First-principles data

r2SCAN+U predicts that Li2 Mo3 Ni2 O12 [C2/c] has a formation enthalpy of -1.87 eV/atom. r2SCAN+rVV10 gives the (100) surface of KAuSe2 [P4/mbm] a specific surface energy of 0.31 J m-2. r2SCAN+U+rVV10 predicts that O4 Pb3 Ti1 [Pm] has a formation enthalpy of -1.87 eV/atom. r2SCAN predicts that O2 Sr1 Y1 [P-1] (remark: the magnetic order is undecided) has a maximum local magnetic moment of 0.03 μB, a magnetic polarization J of 0.01 T and an absolute spin polarisation at the Fermi level of 8 %. HSE06 predicts that K3TiMn2Sb3Te [Cm] has a calculated min. direct gap of 1.28 eV. r2SCAN gives Fe2Pt [I41/amd] a net magnetization of 2.12 μB per atom. r2SCAN predicts that a (10-10)-oriented surface of Co1 Ir1 [P63/mmc] has a specific surface energy of 2.35 J m-2. r2SCAN gives Fe3 In1 Rh4 [P4/mmm] a crystallographic density Dx of 10.14 g/cm³, a decomposition energy ΔEd (compound minus competing phases) of 4 meV/atom, a cohesive energy Ec of 5.07 eV/atom and a density of states at the Fermi energy of 0.49 per eV per atom. r2SCAN+U predicts that Cd1 Cu1 Fe1 O5 Sn1 [Pmn21] has a cell volume per atom of 12.7 Å³/atom. r2SCAN predicts that Cr1 Mn1 Ti2 [Fm-3m] has a crystallographic density Dx of 5.95 g/cm³, a decomposition energy ΔEd (compound minus competing phases) of 42 meV/atom, a cohesive energy Ec of 4.04 eV/atom and a density of states at the Fermi energy of 0.72 per eV per atom. r2SCAN predicts that YMnSi [P4/nmm] has a crystallographic density Dx of 4.93 g/cm³, a decomposition energy ΔEd (compound minus competing phases) of -15 meV/atom, a cohesive energy Ec of 4.68 eV/atom and a density of states at the Fermi energy of 0.38 per eV per atom. r2SCAN predicts that Cr1 Rh1 V4 [P63/mmc] has a formation enthalpy of 0.06 eV/atom. r2SCAN predicts that Fe2VS4 [P-3m1] has a net magnetization of 0.00 μB per atom. HSE06 gives Ba2 Cl1 Mn1 O7 Si2 [P4bm] a formation enthalpy of -2.84 eV/atom. r2SCAN+DMFT at 600 K with a fixed double counting predicts that ScTiMn4 [R3m] (double counting: fixed, bands: r2scan, kelvin: 600) has a magnetic-ion share of the DMFT DOS at the gap edge where that share is smaller (0 if gapless or if a wide band sets the gap) of 0.00 %. r2SCAN+rVV10 predicts that Al1 Mg1 Sb1 [R-3m] has a net magnetization of 0.00 μB per atom.